DFT results

Crystal & Case & Functional & Remark & C_Q (e²qQ/h) of ¹⁷O [MHz] \\
\hline
low-density amorphous structure of InGaZnO$_4$ at 5.53 grams per cubic centimetre & O atom (bonded to 1 In, 1 Ga and 1 Zn; 2.65 Å from the defect) at an O vacancy (charge 0; the missing O was bonded to 2 In, 1 Ga and 1 Zn; nearest metals Zn at 1.5 Å, Ga at 1.6 Å, In at 2.3 Å, In at 2.6 Å and Zn at 3.8 Å) & HSE06 on r²SCAN geometries & such values missed their lab check; a learned potential made the glass & 4.89 \\